otherwise H-terminated Si(110), band of the bend of SiH bonded to three Si (4 modes per cell) beside the reacting site before the step PH3(g) → PH2* + H* (at two bonded surface atoms (bare Si and bare Si)), computational cell 1.3 nm² in area | rev-vdW-DF2 | harmonic wavenumber (intensity-weighted mean): 603 cm-1
RhAl (Pm-3m), He_i, ground-state configuration, 1 Al and 1 Rh around He, gaseous He as reservoir | r²SCAN (remark: not checked against measurements) | solution energy (without zero-point energy): 5.55 eV | solution energy (with zero-point energy): 5.67 eV